Computed values

[r²SCAN ΔSCF on r²SCAN+rVV10 geometries] Si(100)-(2×1), with one H on each dimer atom, surface Si atom (bonded to 3 Si, and to O of the adsorbate; level with the adsorbate-free surface's top heavy atom) beside reacted trifluoroacetylacetone (enol) (turned into C5H6F3O2 (with H from the slab, on Si)), coverage 0.85 per nm² (remark: its lab check passed, but had no case like this; other products may be lower): core-level Si 2p3/2 binding energy (from the vacuum level of the adsorbate-free surface, calibrated to one measured line) = 104.83 eV, core-level Si 2p3/2 binding-energy shift (relative to the substrate's own line) = 0.98 eV, initial-state part of the Si 2p3/2 shift (relative to the substrate's own line) = 0.66 eV, final-state (screening) part of the Si 2p3/2 shift (relative to the substrate's own line) = 0.32 eV
[detailed balance with unit sticking on r²SCAN+rVV10//rev-vdW-DF2] SiI₃CH₃ on the silicon-terminated (021) surface of C49-phase TiSi₂ (lattice parameters a < c < b) (remark: the same calculation in rev-vdW-DF2 missed its lab check on binding energies): log10 of the desorption rate constant in s⁻¹ (200 °C) = 12.3, log10 of the desorption rate constant in s⁻¹ (300 °C) = 13.1, log10 of the desorption rate constant in s⁻¹ (400 °C) = 13.6